Computed values

According to HISS, Al1 V5 in Cmmm (external pressure of 10 GPa) has a computed electronic band gap of 0.00 eV.